When substitutional Sn at the Al site of the Σ5 (310)[001] symmetric tilt grain boundary in CsCl-type RhAl (substituting for Al 1.3 Å from the boundary plane, one solute atom per 0.84 nm²) is calculated with r2SCAN (remark: not checked against measurements), the energy of the segregated solute minus that of the solute on a substitutional site in bulk RhAl is -0.77 eV.